PET-MAD-S 1.6 (machine-learned potential) predicts that a neutral lanthanum antisite on the titanium site in LaTiGe$_{2}$ (space group #63) (32-atom simulation cell, with respect to the elemental phases) has a defect formation energy of 1.43 eV.
PET-OMAD-S (machine-learned potential) gives a neutral platinum antisite on the tellurium site in Y$_{2}$Pt$_{2}$SiTe (space group #160) (24-atom simulation cell, with respect to the elemental phases) a defect formation energy of 1.98 eV.
PBE+D3(BJ) predicts that neutral oxygen in an interstitial position in CdZn$_{2}$S$_{2}$Se (space group #156) (24-atom simulation cell, with respect to the elemental phases) (remark: doubtful: it includes the strain energy of another functional's geometry) has a defect formation energy of -0.10 eV.
r²SCAN predicts that a neutral sulfur monovacancy (site 5 of 6) in WMo$_{3}$S$_{6}$Se$_{2}$ (space group #8) (24-atom simulation cell, with respect to the elemental phases) (remark: doubtful: it includes the strain energy of another functional's geometry) has a defect formation energy of 2.97 eV.
GGA-PBEsol gives a neutral osmium antisite on the molybdenum site in A15 Mo$_{3}$Os (space group #223) (32-atom supercell, Os-rich conditions) a defect formation energy of 0.37 eV.
GGA-PBE gives neutral hydrogen in an interstitial position in cubic Laves phase MgZn$_{2}$ (24-atom supercell, Mg-rich conditions) a defect formation energy of 0.77 eV.
GGA-PBE predicts that a neutral N vacancy in In2GaAlN4 (space group I-42m) (32-atom cell, from the pure elements) has a defect formation energy of 2.30 eV.
PET-OMat-S+D3(BJ) (machine-learned potential) predicts that a neutral gallium monovacancy in InGaAlN$_{3}$ (space group #156) (biaxial ε$_{∥}$ = -1.5%, (0001) plane in the ordered lattice's basis, cell size 24 atoms, μ$_{i}$ at pure-element values) has a defect formation energy of 7.03 eV.
GGA-PBE gives a neutral Ge-on-Si antisite (next to 2 Ge, 7 Si and 5 Ta) in Ta3Ge2Si4 (space group C2) (27-atom cell, from the pure elements) a defect formation energy of 0.41 eV.
GGA-PBE gives a neutral niobium monovacancy (site 5 of 5) in Nb$_{5}$C$_{2}$N$_{3}$ (space group #8) (30-atom simulation cell, with respect to the elemental phases) a defect formation energy of 3.83 eV.
rev-vdW-DF2 predicts that neutral interstitial antimony in BiSbSeTe$_{2}$ (space group #2) (30-atom simulation cell, with respect to the elemental phases) has a defect formation energy of 2.02 eV.
PET-MAD-S 1.6 (machine-learned potential) predicts that a neutral Si vacancy (next to 3 Ge, 2 Si and 5 W) in W3GeSi5 (space group Fmm2) (27-atom cell, from the pure elements) has a defect formation energy of 1.31 eV.
PET-OMat-S (machine-learned potential) predicts that a neutral tellurium monovacancy (next to 3 Bi) in GeBi$_{2}$Te$_{4}$ (space group #160) (28-atom simulation cell, with respect to the elemental phases) (remark: doubtful: it includes the strain energy of another functional's geometry) has a defect formation energy of 1.41 eV.
DFT-LDA predicts that neutral oxygen in an interstitial position in Zr$_{3}$Si$_{3}$N$_{8}$ (space group #146) (28-atom simulation cell, with respect to the elemental phases) (remark: doubtful: it includes the strain energy of another functional's geometry) has a defect formation energy of -2.23 eV.
PET-OMAD-S (machine-learned potential) gives a neutral antimony antisite on the yttrium site in half-Heusler YPtSb (24-atom simulation cell, with respect to the elemental phases) a defect formation energy of 3.61 eV.
PET-MAD-S 1.6 (machine-learned potential) predicts that a neutral zinc monovacancy (6-fold site) in Ti$_{3}$Zn$_{3}$N (space group #227) (28-atom simulation cell, with respect to the elemental phases) has a defect formation energy of 1.49 eV.
optB88-vdW gives a neutral molybdenum monovacancy in WMoN$_{2}$ (space group #26) (32-atom simulation cell, with respect to the elemental phases) (remark: doubtful: it includes the strain energy of another functional's geometry) a defect formation energy of 0.43 eV.
DFT-LDA predicts that a neutral zinc monovacancy in MoSi2-type Ti$_{2}$Zn (space group #139) (27-atom supercell, Zn-rich conditions) (remark: doubtful: it includes the strain energy of another functional's geometry) has a defect formation energy of 2.06 eV.
GGA-PBE gives neutral oxygen in an interstitial position in Al$_{4}$Hf$_{2}$C$_{5}$ (space group #166) (33-atom simulation cell, with respect to the elemental phases) a defect formation energy of -0.75 eV.
SevenNet-0 (machine-learned potential) gives a neutral In vacancy (4-fold site) in In2GaS4 (space group P3m1) (28-atom cell, from the pure elements) (remark: doubtful: it includes the strain energy of another functional's geometry) a defect formation energy of 0.23 eV.
DFT-LDA gives a neutral fluorine monovacancy (site 1 of 3) in RbKMg$_{2}$F$_{6}$ (space group #123) (30-atom simulation cell, with respect to the elemental phases) (remark: doubtful: it includes the strain energy of another functional's geometry) a defect formation energy of 7.14 eV.
rev-vdW-DF2 gives a neutral Ru-on-Al antisite in TiNbRu4Al2 (space group R-3m) (32-atom cell, from the pure elements) (remark: doubtful: it includes the strain energy of another functional's geometry) a defect formation energy of 2.52 eV.
MACE-MPA-0 (machine-learned potential) gives a neutral aluminum antisite on the gallium site (site 2 of 5) in Ga$_{5}$AlPAs$_{5}$ (space group #6) (24-atom simulation cell, with respect to the elemental phases) a defect formation energy of -0.29 eV.
PW91 predicts that a neutral copper monovacancy in Na$_{2}$CuTiS$_{4}$ (space group #187) (32-atom simulation cell, with respect to the elemental phases) (remark: doubtful: it includes the strain energy of another functional's geometry) has a defect formation energy of 0.78 eV.